First-principles data

TiCpCl3 adsorbed on Al-terminated Al3Ti(110) precovered with 17.1 Al per nm², 1.4 nm² cell by RPBE//rev-vdW-DF2 (remark: the same calculation in rev-vdW-DF2 missed its lab check on clean surfaces) -> surface binding energy of the adsorbate, E_b (negative if bound) 0.05 eV, weakening of adsorption relative to the clean surface (positive if weaker) 0.15 eV
NO adsorbed on Ru(0001) precovered with 9.8 O per nm², 1.02 nm² cell by RPBE//rev-vdW-DF2 (remark: the same calculation in rev-vdW-DF2 missed its lab check on clean surfaces) -> surface binding energy of the adsorbate, E_b (negative if bound) -1.80 eV, weakening of adsorption relative to the clean surface (positive if weaker) 0.38 eV
Rh(EtCp)(cod) adsorbed on Rh(211) precovered with 7.9 NH per nm², 1.78 nm² cell, cod: 1,5-cyclooctadiene by r²SCAN+rVV10//rev-vdW-DF2 (remark: the same calculation in rev-vdW-DF2 missed its lab check on clean surfaces; the slab's lower magnetic state isn't used) -> surface binding energy of the adsorbate, E_b (negative if bound) -1.25 eV
AlI adsorbed on (110)-oriented, Al/Rh-terminated RhAl after prior adsorption of 8.9 O atoms per nm², lateral cell area: 1.01 nm² by RPBE//rev-vdW-DF2 (remark: the same calculation in rev-vdW-DF2 missed its lab check on clean surfaces; the surface itself rearranges; may include a further rebuilding of the surface) -> surface binding energy of the adsorbate, E_b (negative if bound) -3.52 eV, weakening of adsorption relative to the clean surface (positive if weaker) -0.83 eV
NF3 adsorbed on α-cristobalite SiO2(101) with 4.9 F per nm², coverage 0.61 per nm², intact by RPBE-D3//r²SCAN+rVV10 (remark: not checked against measurements) -> adsorption energy, negative when adsorption is favourable -0.09 eV
Mo(CO)6 on the (101) face of fluorinated anatase TiO2 with 5.2 terminal F and 5.2 bridging F per nm², not dissociated, surface concentration 0.86E14 cm-2 by HSE06-D3//r²SCAN+rVV10 (remark: not checked against measurements; the gap nearly closes, so it's sensitive to the cell and method) -> adsorption energy, negative when adsorption is favourable -0.60 eV
SiMe3(NMe2) adsorbed on bare tetragonal SrTiO3(001), SrO-ended, not dissociated, surface concentration 0.83E14 cm-2 by r²SCAN+rVV10 (remark: not checked against measurements; the real surface's reconstruction is left out) -> adsorption energy, negative when adsorption is favourable -1.05 eV
Ru(dmbd)(CO)3 adsorbed on Al-terminated RuAl(100) precovered with 14.9 Al per nm², 1.61 nm² cell, dmbd: 2,3-dimethylbutadiene by r²SCAN+rVV10//rev-vdW-DF2 (remark: the same calculation in rev-vdW-DF2 missed its lab check on clean surfaces; the surface itself rearranges; an adsorbed state may be short-lived; the layer is metastable) -> surface binding energy of the adsorbate, E_b (negative if bound) -2.51 eV, weakening of adsorption relative to the clean surface (positive if weaker) -1.27 eV